DFT results

hexagonal Rh6ScSi4 [P-6m2] by r2SCAN => interband ε2 (3 eV) 14, interband ε2 (5 eV) 9.8
cubic TlSm [Pm-3m] by r2SCAN => interband ε2 (0.5 eV) 21, interband ε2 (0.75 eV) 35, interband ε2 (1 eV) 47, interband ε2 (1.25 eV) 44, interband ε2 (1.5 eV) 36, interband ε2 (2 eV) 25